Calculated properties

Crystal & Space group & Theory & Result \\
\hline
Be1 La1 Ni4 & P$\bar{6}$m2, no. 187 & r²SCAN & computed VBM–CBM gap 0.00 eV \\
HeCs2PdI6 & Fm-3m & r²SCAN+rVV10 & theoretical density 5.02 g cm⁻³; energy relative to competing phases 18 meV/atom; atomization energy per atom 2.30 eV atom⁻¹ \\
Lu1 O8 S2 Tl1 & P$\bar{3}$, no. 147 & r²SCAN, of the electrons alone, at long wavelengths & Δn 0.010; refractive index (RI) 1.673 \\
Nb1 Se2 Te6 W3 & Pmm2, no. 25 & r²SCAN+rVV10 & solar absorptance of a flat surface 63 %; negative of the ratio of the real to the imaginary part of the permittivity at 633 nm 0.00; optical reflectivity at a wavelength of 633 nm 42 % \\